Simulation summary

## RhV (space group Cmmm, #65), (110) slab, terminated by V over Rh
r²SCAN results
perpendicular relaxation of the outermost vanadium atoms away from the slab's central plane: -0.05 Å

## RhZr2 (space group I4/mcm, #140), (110) slab, terminated by half a plane of Zr over Zr
r²SCAN results
perpendicular relaxation of the outermost zirconium atoms away from the slab's central plane: -0.32 Å

## BaNbF7 (space group P21/m), (001) surface, ending in F over F
r²SCAN results
perpendicular relaxation of the outermost fluorine atoms away from the slab's central plane: -0.17 Å

## V4W4Mo3 (space group C2/m), (010) surface, ending in V4W4Mo3 over V4W4Mo3
r²SCAN results
perpendicular relaxation of the outermost molybdenum atoms away from the slab's central plane: -0.07 Å
perpendicular relaxation of the outermost vanadium atoms away from the slab's central plane: -0.07 Å
perpendicular relaxation of the outermost tungsten atoms away from the slab's central plane: -0.05 Å

## double perovskite Ca2CoO6Te, (11-2) slab, terminated by 0.5 O (out of 2 O) over half a plane of CoTe, 1.5 O (out of 2 O) and O
r²SCAN+U results
perpendicular relaxation of the outermost oxygen atoms away from the slab's central plane: 0.08 Å

## Mn2Si2Y (space group I4/mmm, #139), (101) slab, terminated by half a plane of Y over Mn
r²SCAN results
perpendicular relaxation of the outermost yttrium atoms away from the slab's central plane: -0.18 Å

## Fe4Ge4U3 (space group Immm, #71), (100) slab, terminated by Fe4Ge4U3 over Fe4Ge4U3
r²SCAN results
perpendicular relaxation of the outermost germanium atoms away from the slab's central plane: 0.10 Å
perpendicular relaxation of the outermost iron atoms away from the slab's central plane: -0.18 Å
perpendicular relaxation of the outermost uranium atoms away from the slab's central plane: -0.05 Å

## Zr4CuSi4 (space group C2/m), (001) surface, ending in ZrSi over ZrSi and Cu
r²SCAN results
perpendicular relaxation of the outermost zirconium atoms away from the slab's central plane: -0.09 Å
perpendicular relaxation of the outermost silicon atoms away from the slab's central plane: 0.07 Å

## Ba2TmNbO6 (space group Fm-3m), (111) surface, ending in half a plane of Tm over BaO3
r²SCAN results
perpendicular relaxation of the outermost thulium atoms away from the slab's central plane: -0.20 Å

## Cu2GaLaO7Sr2 (space group Ima2, #46), (100) slab, terminated by half a plane of La over 2 O
r²SCAN results
remark: The ionisation energy lies outside the usual range, so it may be wrong
perpendicular relaxation of the outermost lanthanum atoms away from the slab's central plane: -0.39 Å

## AuF5Pd (space group P-1, #2), (010) slab, terminated by half a plane of Au over F
r²SCAN results
perpendicular relaxation of the outermost gold atoms away from the slab's central plane: -0.63 Å

## YTaN2 (space group Pnma), (001) surface, ending in half a plane of N over Ta, Y, N, N, Y, Ta, 2 N and Ta
r²SCAN results
perpendicular relaxation of the outermost nitrogen atoms away from the slab's central plane: -0.34 Å

## Ga5W2 (space group P4/mbm, #127), (110) slab, terminated by 2 Ga (out of WGa2) over W (out of WGa2) and 2 Ga
r²SCAN results
perpendicular relaxation of the outermost gallium atoms away from the slab's central plane: 0.05 Å

## Cu3Au-type Ir3Nb, (110) slab, terminated by half a plane of Ir over NbIr
r²SCAN results
perpendicular relaxation of the outermost iridium atoms away from the slab's central plane: -0.17 Å

## Ba2RuF8 (space group C2/m), (110) surface, ending in F over Ba
r²SCAN results
perpendicular relaxation of the outermost fluorine atoms away from the slab's central plane: 0.12 Å

## NaH2AsO4·H2O (space group P2_1/m, #11), (100) slab, terminated by half a plane of Na over 2 O
r²SCAN+rVV10 results
perpendicular relaxation of the outermost sodium atoms away from the slab's central plane: -0.52 Å

## InS4Sc6 (space group Cmcm, #63), (130) slab, terminated by half a plane of In over Sc
r²SCAN results
perpendicular relaxation of the outermost indium atoms away from the slab's central plane: -0.03 Å

## titanium diphosphide (TiP2) (space group Pnma, #62), (210) slab, terminated by half a plane of P over P
r²SCAN results
perpendicular relaxation of the outermost phosphorus atoms away from the slab's central plane: -0.03 Å

## hexagonal Laves phase Co2Mg, (0001) slab, terminated by half a plane of Co over Mg
r²SCAN results
perpendicular relaxation of the outermost cobalt atoms away from the slab's central plane: -0.17 Å

## germanium monosulfide (GeS) (space group P4/nmm, #129), (101) slab, terminated by Ge over S
r²SCAN+rVV10 results
perpendicular relaxation of the outermost germanium atoms away from the slab's central plane: -0.26 Å

## HgC4N3H5Cl2 (space group P2_1/m, #11), (001) slab, terminated by H over C and 2 H
r²SCAN+rVV10 results
perpendicular relaxation of the outermost hydrogen atoms away from the slab's central plane: 0.03 Å

## Gd2S5U (space group Pnma, #62), (100) slab, terminated by half a plane of S over U
r²SCAN results
perpendicular relaxation of the outermost sulfur atoms away from the slab's central plane: -0.18 Å

## Ca3YSe4 (space group Cmmm), (201) surface, ending in Ca3YSe4 over Ca3YSe4
r²SCAN+rVV10 results
perpendicular relaxation of the outermost selenium atoms away from the slab's central plane: 0.09 Å
perpendicular relaxation of the outermost yttrium atoms away from the slab's central plane: -0.22 Å
perpendicular relaxation of the outermost calcium atoms away from the slab's central plane: -0.08 Å

## Ba2InTe5Y (space group Cmc2_1, #36), (100) slab, terminated by Ba2InTe5Y over Ba2InTe5Y
r²SCAN+rVV10 results
perpendicular relaxation of the outermost barium atoms away from the slab's central plane: -0.18 Å
perpendicular relaxation of the outermost yttrium atoms away from the slab's central plane: -0.53 Å
perpendicular relaxation of the outermost indium atoms away from the slab's central plane: -0.39 Å

## Gd4GeO8 (space group Pnma, #62), (110) slab, terminated by Gd over O, O, O, 2 O, Gd, GdO, Ge, GdO, O, O, GdO, Ge, GdO, Gd, 2 O, O, O, O, Gd, Gd, O, O, O, 2 O and Gd
r²SCAN results
perpendicular relaxation of the outermost gadolinium atoms away from the slab's central plane: -0.12 Å

## IrTi2 (space group I4/mmm, #139), (001) slab, terminated by Ti over Ir
r²SCAN results
perpendicular relaxation of the outermost titanium atoms away from the slab's central plane: -0.06 Å

## Al4O7Sn (space group Pmn2_1, #31), (110) slab, terminated by Al over O
r²SCAN results
perpendicular relaxation of the outermost aluminum atoms away from the slab's central plane: -1.24 Å

## FeGe2 (space group C2/m), (001) surface, ending in Ge over Fe
r²SCAN results
perpendicular relaxation of the outermost germanium atoms away from the slab's central plane: -0.27 Å

## SnSbSe3 (space group P21/m), (101) surface, ending in Sb over Se
r²SCAN+rVV10 results
perpendicular relaxation of the outermost antimony atoms away from the slab's central plane: -0.14 Å

## As2CoO6 (space group P-31m, #162), (10-11) slab, terminated by O over O and As
r²SCAN+U results
perpendicular relaxation of the outermost oxygen atoms away from the slab's central plane: -0.03 Å

## CaS4Y2 (space group Pnma, #62), (100) slab, terminated by half a plane of S over half a plane of S, Y, Ca, Y, S, S, S, S, Y, Ca, Y and 2 S
r²SCAN results
perpendicular relaxation of the outermost sulfur atoms away from the slab's central plane: -0.53 Å

## Ba3Ru2O7 (space group I4/mmm), (103) surface, ending in half a plane of O over Ba
r²SCAN results
perpendicular relaxation of the outermost oxygen atoms away from the slab's central plane: 0.01 Å